First-principles data

r2SCAN predicts that CdRhNiSn in F-43m has a formation energy per atom of -0.2 eV/atom.
PBEsol gives tetragonal SrLa₂AlN in #123 a formation energy per atom of -0.7 eV/atom.
rev-vdW-DF2 predicts that TaV2N in C2/m has a formation energy per atom of -0.8 eV/atom.
HSE06 gives tetragonal Sr₂BiF₂ in #139 a formation energy per atom of -2.8 eV/atom.
LDA gives rhombohedral CdZnIn₄O₈ in #160 (remark: doubtful: it includes the strain energy of another functional's geometry) a formation energy per atom of -1.8 eV/atom.
r2SCAN predicts that Cu2AlBS4 in I-4 has a formation energy per atom of -0.7 eV/atom.
PBEsol predicts that Au2PdCuIn2 in C2 has a formation energy per atom of -0.2 eV/atom.
PBEsol gives tetragonal SrMoF₆ in #87 a formation energy per atom of -3.0 eV/atom.
SCAN+rVV10 gives trigonal In₂Ga₄P₃As₃ in #156 (remark: doubtful: it includes the strain energy of another functional's geometry) a formation energy per atom of -0.3 eV/atom.
SevenNet-l3i5+D3(BJ) (machine-learned potential) predicts that monoclinic InSeI in #12 (remark: doubtful: it relaxed to a cell whose proportions differ from the given one's by over 8%) has a formation energy per atom of -0.6 eV/atom.
SevenNet-0 (machine-learned potential) gives Cd2Be2SSe3 in P3m1 a formation energy per atom of -0.6 eV/atom.
PBEsol predicts that orthorhombic GaAl₃N₂Bi₂ in #35 has a formation energy per atom of -0.3 eV/atom.